Computed values

According to HSE06@PBE, IrTe6Br3 (space group No. 167) (+0.75% strain applied along the [0001] axis) has a calculated E_gap of 1.5 eV.
According to r2SCAN meta-GGA, Bi2RuFeO6 (bismuth ruthenium iron oxide) (space group No. 123) (under 10 GPa pressure) has a calculated E_gap of 0.0 eV.
At the DFT (PBEsol) level, Zr2FeIr2CoAl2 (space group No. 115) shows a calculated E_gap of 0.0 eV.
At the r2SCAN meta-GGA level, V5Se2S2 (space group No. 12) shows a calculated E_gap of 0.0 eV.
According to PBE0@PBE, Ga5Al3As8 (space group Cm) (at 8 GPa) has a calculated E_gap of 2.4 eV.
According to GAM, BaIrAlO6 (space group P-31c) has a calculated E_gap of 0.0 eV.
According to HSE06 hybrid DFT, La5As4Sb (space group No. 166) has a calculated E_gap of 0.0 eV.
According to DFT (PBEsol), the Au-Cu-Sn-Bi compound Au2Cu2SnBi (space group No. 65) has a calculated E_gap of 0.0 eV.
According to HSE06 hybrid DFT, Mg2CdZnS4 (magnesium cadmium zinc sulfide) (space group No. 156) has a calculated E_gap of 3.0 eV.
At the DFT (PBEsol) level, Ag4Si3 (space group I4mm) shows a calculated E_gap of 0.0 eV.
At the HSEsol level, C6H8FNSe2 (space group No. 76) shows a calculated E_gap of 3.8 eV.
At the HISS level, Sr2PdAuIn4 (space group Amm2) shows a calculated E_gap of 0.0 eV.
At the optB88-vdW level, the V-Ru compound V7Ru (space group No. 139) (-4.5% strain applied along the [001] axis) shows a calculated E_gap of 0.0 eV.
At the rVV10 level, C12H8AgN5O3 (space group No. 5) (under 1.5 GPa pressure) shows a calculated E_gap of 1.5 eV.
At the GW (G0W0 from r2SCAN) level, HgCr2O4 (space group I41/amd) (-1% biaxial strain in the (100) plane) shows a calculated E_gap of 1.7 eV.
According to DFT (PBEsol), Sr2CoN2O8 (space group No. 12) (remark: doubtful: the gap is so narrow that the bands may be crossed or inverted) has a calculated E_gap of 0.0 eV.